DFT results

reaction N2H4* + F* → NH2NH* + HF* on the Ru(0001) surface by rev-vdW-DF2 -> length of the breaking N-H bond in the transition state 1.68 Å, H-F separation at the saddle point for the nascent bond 0.98 Å, imaginary frequency of the transition state (magnitude, rigid slab) 128 cm^-1, transition-state net Bader charge of the adsorbate -0.35 e, E_ZPE(TS) − E_ZPE(IS) -0.07 eV
CNH2* → CNH* + H* on Hf/N-terminated HfN(100) by rev-vdW-DF2 (remark: the program warned about an electronic state) -> length of the breaking N-H bond in the transition state 1.29 Å, imaginary frequency of the transition state (magnitude, rigid slab) 972 cm^-1, transition-state net Bader charge of the adsorbate -1.15 e, E_ZPE(TS) − E_ZPE(IS) -0.19 eV
decomposition of surface-bound NH2N to surface-bound NHN and hydrogen adatom on Cu(111) by rev-vdW-DF2 -> length of the breaking N-H bond in the transition state 1.53 Å, imaginary frequency of the transition state (magnitude, rigid slab) 1198 cm^-1, transition-state net Bader charge of the adsorbate -0.63 e, E_ZPE(TS) − E_ZPE(IS) -0.21 eV
dissociation of adsorbed N2H4 into adsorbed NH2NH and H on the Ir(111) surface precovered with 1.2 MeCp ligands per nm², simulation cell of 1.61 nm² in the surface plane by rev-vdW-DF2 -> length of the breaking N-H bond in the transition state 1.45 Å, imaginary frequency of the transition state (magnitude, rigid slab) 1079 cm^-1, transition-state net Bader charge of the adsorbate 0.03 e, E_ZPE(TS) − E_ZPE(IS) -0.20 eV
reaction Ti(CH3CH(CH3)O)(NH2)* → Ti(CH3CH(CH3)OH)(NH)* on N/Ti-terminated TiN(100) by rev-vdW-DF2 -> length of the breaking N-H bond in the transition state 1.46 Å, O-H separation at the saddle point for the nascent bond 1.17 Å, imaginary frequency of the transition state (magnitude, rigid slab) 1100 cm^-1, transition-state net Bader charge of the adsorbate 0.07 e, E_ZPE(TS) − E_ZPE(IS) -0.14 eV
the reaction Mo(NH3)Br2* → Mo(HBr)(NH2)Br* on Mo/N-terminated β-Mo2N(001) by rev-vdW-DF2 -> length of the breaking N-H bond in the transition state 1.98 Å, Br-H separation at the saddle point for the nascent bond 1.47 Å, imaginary frequency of the transition state (magnitude, rigid slab) 370 cm^-1, transition-state net Bader charge of the adsorbate -0.40 e, E_ZPE(TS) − E_ZPE(IS) -0.18 eV
reaction NH* → H* + N* on Ni/Si-terminated NiSi(010) (axes b < a < c) by rev-vdW-DF2 -> length of the breaking N-H bond in the transition state 1.53 Å, imaginary frequency of the transition state (magnitude, rigid slab) 1216 cm^-1, transition-state net Bader charge of the adsorbate -1.66 e, E_ZPE(TS) − E_ZPE(IS) -0.17 eV
Ta(NH2)Br5_ads → Ta(HBr)(NH)Br4_ads on TaN(10-11) (ε phase, N surface termination) by rev-vdW-DF2 (remark: the barrier may be far too high, as the path may not begin at the reactant's lowest pose) -> length of the breaking N-H bond in the transition state 1.78 Å, Br-H separation at the saddle point for the nascent bond 1.53 Å, imaginary frequency of the transition state (magnitude, rigid slab) 323 cm^-1, transition-state net Bader charge of the adsorbate -0.70 e, E_ZPE(TS) − E_ZPE(IS) -0.16 eV
the reaction CNH* → CN* + H* on Si/Ti-terminated Ti5Si3(0001) by rev-vdW-DF2 (remark: the program warned about an electronic state) -> length of the breaking N-H bond in the transition state 1.36 Å, imaginary frequency of the transition state (magnitude, rigid slab) 930 cm^-1, transition-state net Bader charge of the adsorbate -1.42 e, E_ZPE(TS) − E_ZPE(IS) -0.19 eV
NH3* + Cl* → NH2* + HCl* over Mo(110) at an Cl precoverage of 8.9 per nm², simulation cell of 1.12 nm² in the surface plane by rev-vdW-DF2 (remark: the barrier may be too high, as the path starts above the reactants' lowest state; the layer rearranges into a higher form than its reference, and a lower one may exist) -> length of the breaking N-H bond in the transition state 1.38 Å, H-Cl separation at the saddle point for the nascent bond 1.51 Å, imaginary frequency of the transition state (magnitude, rigid slab) 678 cm^-1, transition-state net Bader charge of the adsorbate -0.57 e, E_ZPE(TS) − E_ZPE(IS) -0.19 eV
NH3* → NH2* + H* on Cp-precovered Rh(111) (1.9 Cp/nm²), simulation cell of 1.57 nm² in the surface plane by rev-vdW-DF2 -> length of the breaking N-H bond in the transition state 1.66 Å, imaginary frequency of the transition state (magnitude, rigid slab) 908 cm^-1, transition-state net Bader charge of the adsorbate -0.21 e, E_ZPE(TS) − E_ZPE(IS) -0.27 eV
the reaction HN(CH3)2* → N(CH3)2* + H* on Si-terminated C54-TiSi2(111) by rev-vdW-DF2 -> length of the breaking N-H bond in the transition state 1.52 Å, imaginary frequency of the transition state (magnitude, rigid slab) 1240 cm^-1, transition-state net Bader charge of the adsorbate -0.60 e, E_ZPE(TS) − E_ZPE(IS) -0.23 eV
reaction HMe-amd* → Me-amd* + H* on Al/Rh-terminated RhAl(110), HMe-amd: N,N'-dimethylacetamidine, Me-amd: N,N'-dimethylacetamidinate by rev-vdW-DF2 -> length of the breaking N-H bond in the transition state 1.36 Å, imaginary frequency of the transition state (magnitude, rigid slab) 1046 cm^-1, transition-state net Bader charge of the adsorbate -0.35 e, E_ZPE(TS) − E_ZPE(IS) -0.19 eV
CH3C(N)NH2* → CH3C(N)NH* + H* on Al/Co-terminated CoAl(110) by rev-vdW-DF2 -> length of the breaking N-H bond in the transition state 1.43 Å, imaginary frequency of the transition state (magnitude, rigid slab) 1336 cm^-1, transition-state net Bader charge of the adsorbate -1.42 e, E_ZPE(TS) − E_ZPE(IS) -0.20 eV
NH3* → NH2* + H* on the Si-terminated (10-11) surface of hexagonal MoSi2 by rev-vdW-DF2 -> length of the breaking N-H bond in the transition state 1.56 Å, imaginary frequency of the transition state (magnitude, rigid slab) 1163 cm^-1, transition-state net Bader charge of the adsorbate -0.64 e, E_ZPE(TS) − E_ZPE(IS) -0.21 eV
the reaction HMe-amd* → Me-amd* + H* on Ni(111), HMe-amd: N,N'-dimethylacetamidine, Me-amd: N,N'-dimethylacetamidinate by rev-vdW-DF2 -> length of the breaking N-H bond in the transition state 1.42 Å, imaginary frequency of the transition state (magnitude, rigid slab) 1107 cm^-1, transition-state net Bader charge of the adsorbate -0.23 e, E_ZPE(TS) − E_ZPE(IS) -0.19 eV
the reaction CH3NH* → CH3N* + H* on Al/Ni-terminated NiAl(110) by rev-vdW-DF2 -> length of the breaking N-H bond in the transition state 1.40 Å, imaginary frequency of the transition state (magnitude, rigid slab) 1093 cm^-1, transition-state net Bader charge of the adsorbate -1.12 e, E_ZPE(TS) − E_ZPE(IS) -0.21 eV
CH3NH_ads → CH3N_ads + H_ads step on the Ru/Si-terminated surface of CsCl-type RuSi(110) by rev-vdW-DF2 -> length of the breaking N-H bond in the transition state 1.41 Å, imaginary frequency of the transition state (magnitude, rigid slab) 1088 cm^-1, transition-state net Bader charge of the adsorbate -0.84 e, E_ZPE(TS) − E_ZPE(IS) -0.17 eV
reaction of adsorbed NH3 with adsorbed I to form adsorbed NH2 and adsorbed HI on the Al-terminated (001) surface of θ-phase CuAl2 by rev-vdW-DF2 (remark: the barrier may be too low, as DFT didn't follow the whole path) -> length of the breaking N-H bond in the transition state 3.70 Å, H-I separation at the saddle point for the nascent bond 1.64 Å, imaginary frequency of the transition state (magnitude, rigid slab) 94 cm^-1, transition-state net Bader charge of the adsorbate -0.82 e, E_ZPE(TS) − E_ZPE(IS) -0.23 eV
elementary step CH2NH2* → CH2NH* + H* on the Al-terminated (110) surface of γ-TiAl by rev-vdW-DF2 -> length of the breaking N-H bond in the transition state 1.49 Å, imaginary frequency of the transition state (magnitude, rigid slab) 1327 cm^-1, transition-state net Bader charge of the adsorbate -1.59 e, E_ZPE(TS) − E_ZPE(IS) -0.24 eV